crystal  symmetry  system  theory  remark  result
α-quartz SiO2  P3221  Re on Si's site, net spin 1 μB at charge 0 and 2 μB at charge -1, in a metastable form at charge -1  r2SCAN + one-dimensional multiphonon theory with HSE06 coupling  from an extrapolated curve; other routes probably dominate; depends on where the coupling is taken; such values missed their lab check badly, and real capture can be far faster  direct multiphonon capture cross-section at 300 K (electron capture at charge 0) 8.3e-18 cm²
Ge-substituted Pca2₁ ZrO2, 6.25% of cation sites  -  Zr30Ge2O64 SQS (one configuration), (001) film strained biaxially by 0%, collective polarization reversal with role reversal of polar and spacer layers  r2SCAN+rVV10  -  volume per cation site (at the transition state) 33.86 Å³; calculated band gap (at the transition state) 4.55 eV
gaseous ReO2(OMe)  -  name: methoxodioxorhenium  ωB97M-V without VV10//ωB97X-D3(BJ)  -  dipole moment 4.97 D
hydroxylated α-Al2O3(0001) slab carrying 15.3 bridging OH groups per square nanometer of surface  -  Si atom (bonded to 3 Cl and Si) of intact adsorbed Si2Cl6, surface coverage 0.73 nm⁻²  PBEsol ΔSCF on r2SCAN+rVV10 geometries  its lab check passed, but had no case like this; partly dissociated, with a bond stretched by over 18%; a bond of the surface opens  core-level Si 2p3/2 binding energy (from the vacuum level of the adsorbate-free surface, calibrated to one measured line) 106.34 eV
SiH4 adsorbed on hydroxylated monoclinic HfO2(-111), with 2.3 terminal OH, 2.3 bridging OH and 2.3 H2O per nm²  -  coverage 0.76 per nm², intact  r2SCAN+rVV10  -  deformation energy of the surface 0.03 eV; deformation energy of the adsorbate 0.02 eV; interaction energy of the deformed adsorbate and surface -0.43 eV; nonlocal dispersion term of the adsorption energy -0.21 eV; zero-point energy change on adsorption 0.05 eV; highest harmonic wavenumber of the adsorbate 2290 cm-1
a-InGaZnO4 model prepared by cooling at 270 K/ps  -  In atom (with a share of the trapped electrons; neighbours O at 2.10, 2.13, 2.31 and 2.34 Å; nearest metal Zn at 2.85 Å; 2.83 Å from the defect) at interstitial H (charge -1; as a hydroxyl; nearest metals Zn at 2.5 Å, Ga at 2.6 Å, Zn at 2.6 Å, Ga at 2.8 Å and In at 2.8 Å)  r2SCAN ΔSCF  not checked against measurements; a learned potential made the glass; it may ionize in a larger cell; metals trap two of the electrons, and in HSE06 such forms are almost never as stable as charge +1; without the cell's charged background, about 0.2 eV higher per unit of positive charge  core-level In 3d binding-energy shift (relative to its element's mean in the defect-free film) -0.76 eV
Si3N4 on the polar planes of Al0.25Ga0.75N  -  N atom (bonded to 3 Si at 1.73 to 1.80 Å; 1.8 Å from the defect's centre; 1.7 Å into the amorphous Si3N4 from the interface at the N face (000-1) of Al0.25Ga0.75N) at a Si dangling bond (backed by three N) (charge +1; 0.6 Å into the amorphous Si3N4 from the interface at the N face (000-1) of Al0.25Ga0.75N) in a stack  HSE  one small model of the interface  intrinsic-atomic-orbital (IAO) charge of N (ground state) -1.07 e
MgCl2 surface with (10-14) orientation  -  reaction Mg* + 2 Cl* + iPrOH(g) → Mg vacancy + MgCl(OiPr)(g) + HCl(g) at a top Mg atom (originally bonded to 5 Cl), A = 1.56 nm² per surface cell  RPBE//r2SCAN+rVV10  r2SCAN+rVV10 missed its lab check on which materials etch  overall reaction energy per atom removed 2.85 eV
ScCu2Si2  I4/mmm, #139  -  HSE  not checked against measurements  Fermi surface area summed over both spins 16.6 Å⁻²; mean Fermi velocity 9.26 ×10⁵ m/s; density of states at the Fermi level 0.168 states/(eV atom)
SiH2I2* -> SiH2I* + I* on δ-Ni2Si(100) with Ni termination, in the b < a < c setting  -  -  harmonic transition-state theory on optB88-vdW//rev-vdW-DF2  the same calculation in rev-vdW-DF2 missed its lab check on barriers; a pose with a barely broken bond is lower; it probably has a faster way to split  log10 of the backward rate constant in s⁻¹ (300 °C, per site at unit coverages) 2.4
gas-phase dissociative electron attachment e⁻ + MgCp2 → MgCp + Cp⁻  -  -  PBE0-D3(BJ)//ωB97X-D3(BJ)  not checked against measurements  thermochemical threshold energy at 0 K 1.59 eV
W(110) (clean surface)  -  reaction HfCp(NMe2)3 → C11H22HfN3* + H* (by C-H scission; HfCp(NMe2)3 = (cyclopentadienyl)tris(dimethylamido)hafnium) at a full inhibitor layer of butanethiol (bound by BuSH → C4H9* + S* + ½ H2; 2.7 per nm²), surface cell area 1.48 nm², p = 10 Pa  transition-state theory on r2SCAN+rVV10  not checked against measurements; an unconfirmed saddle; assumes that the H is carried off; the inhibitors move aside, over an unknown barrier; with estimated vibrations  log10 of the net rate per site in s⁻¹, ignoring competing reactions (150 °C) -13.4; log10 of the net rate per site in s⁻¹, ignoring competing reactions (250 °C) -12.2; log10 of the net rate per site in s⁻¹, ignoring competing reactions (350 °C) -11.4
diamond cubic Si  Fd-3m, #227  Li at a substitutional site, q = -1, 2 unpaired spins, without phonon-carrier scattering  HSE06 (partly with r2SCAN force constants) + T-matrix and Boltzmann transport  the same calculation in r2SCAN missed its lab check on dopants that give free carriers; leaves out scattering by the defect's spin or reorientation; rough, as its electronic state depends on the k-points; rough, as an atom is too loosely held to be harmonic  threshold defect concentration (lowering the lattice thermal conductivity at 300 K by 10%) 9.7e+17 cm⁻³; threshold defect concentration (lowering the lattice thermal conductivity at 300 K by 50%) 2e+19 cm⁻³
gas-phase reaction In(tBu)3 → InH(tBu)2 + Me2C=CH2  -  -  PBE0-D3(BJ)  not checked against measurements  reaction enthalpy at 298 K 78.4 kJ/mol; reaction entropy at 298 K and 1 bar 192 J/(mol K)
Cl substituting for Al at the Σ3 (111)[1-10] symmetric tilt grain boundary in CsCl-type RuAl  -  areal solute density 3.24 atoms/nm²  LAK + Landauer transport  the same calculation in r2SCAN missed its lab check on pure metals' clean boundaries; may not be converged; the boundary changed form in its last relaxation  specific resistance added to the clean boundary's 0.1 fΩ m²; specific resistance 1.63 fΩ m²; mean electron reflection probability 69.3 %; Landauer conductance per area 0.4256 ×10¹⁵ S/m²
free pair of neutral oxygen and nickel atoms  -  putative electronic ground state  scalar-relativistic r2SCAN  -  highest occupied orbital energy (0.9 Å apart) -4.93 eV; highest occupied orbital energy (1 Å apart) -5.15 eV; highest occupied orbital energy (1.1 Å apart) -5.38 eV; highest occupied orbital energy (1.2 Å apart) -5.56 eV; highest occupied orbital energy (1.3 Å apart) -5.69 eV; highest occupied orbital energy (1.4 Å apart) -5.77 eV
c-In2O3  -  Cu substitutional on In, charge 0, spin 1, on the In site with 6 O at a mean 2.18 Å, about S6 symmetry, nucleus: O with 4 In at 2.14 to 2.21 Å, 4.52 Å from the atom with the most spin, mean of 6 alike  DD-PBE0 on HSE06 geometries  -  isotropic ¹⁷O hyperfine coupling a -0.55 MHz; axial ¹⁷O hyperfine coupling b (A∥ = a + 2b) -0.76 MHz; quadrupole coupling eQVzz/h of ¹⁷O 1.27 MHz; net spin on the atom (in its Voronoi cell) 0.007 electrons
quartz-type GeO2  -  B substitutional on O, chemical potentials referenced to the elemental phases  HSE  not checked against measurements  formation energy with Fermi level in mid gap 3.27 eV; most stable charge with Fermi level in mid gap 1 e; formation energy with Fermi level at valence band top (charge +3) -5.34 eV; formation energy with Fermi level at valence band top (charge +1) 0.35 eV; formation energy with Fermi level at valence band top (charge -1) 9.25 eV
gaseous Al(NH3)  -  name: amminealuminium  B2GP-PLYP-D3(BJ)//ωB97X-D3(BJ)  not checked against measurements  anion vertical detachment energy (the anion is in loosely held pieces) 0.46 eV
the gas-phase dissociative ionization e⁻ + Zr(OH)2 → Zr(OH) + OH⁺ + 2 e⁻  -  -  r2SCAN-D4//ωB97X-D3(BJ)  not checked against measurements; a ground state's spin is unsure  thermochemical threshold energy at 0 K 18.52 eV
diamond-cubic Ge  Fd-3m  Sb on Ge's site, charge +1  r²SCAN  -  distance from Sb to Ge (the 4 nearest Ge) 2.64 Å; stretching force constant between Sb and Ge (the 4 nearest Ge) 6.2 eV/Å²
a-InGaO (In:Ga = 3:1)  -  In atom (bonded to 5 O; to 6 O without the defect; 2.45 Å from the defect) at an O vacancy (charge +2; the missing O was bonded to 2 In and 1 Ga; nearest metals In at 2.4 Å, In at 2.5 Å, Ga at 3.0 Å, In at 3.2 Å and Ga at 3.4 Å)  LAK on r2SCAN geometries  such values missed their lab check, which had only other elements; a learned potential made the glass  quadrupole coupling C_Q of ¹¹⁵In 233 MHz
amorphous oxide with a metal composition of In:Ga:Zn = 1:3:6  -  H atom (neighbours Zn at 1.69 Å (which has 3 O), Zn at 1.70 Å (3 O); nearest O at 2.54 and 2.56 Å) at interstitial H (charge -1; as H on metal; nearest metals Zn at 1.7 Å, Zn at 1.7 Å, Ga at 2.6 Å, Zn at 2.7 Å and Ga at 3.0 Å)  HSE06 on r2SCAN geometries  such values missed their lab check, which had only other elements; a learned potential made the glass; usually not the lowest form at this charge  quadrupole coupling C_Q of ²H 0.054 MHz; field-gradient asymmetry η 0.51
complex of one oxygen vacancy and 2 hydrogen atoms near the m-HfO2(001)/a-SiO2 interface  -  z = 1.5 Å into m-HfO2, with z = 0 at interface 1  HSE  one site in one model; not checked against measurements  binding energy (positive if bound) relative to 2 free H atoms (Fermi level at the CBM of monoclinic HfO2) 6.45 eV